DFT results

formula  symmetry  functional  remark  E_form [eV per atom]
Co-Ni-Al compound CoNi2Al3  P4/mmm  OFR2  -  -0.64
NbPdNi2Si4  Pm  SevenNet-l3i5 (machine-learned potential)  -  -0.49
In4GaBN6  P3  LDA  doubtful: it includes the strain energy of another functional's geometry  -0.29
Ti-Nb-Cu compound Ti3NbCu2  P4/mmm  WC  -  -0.03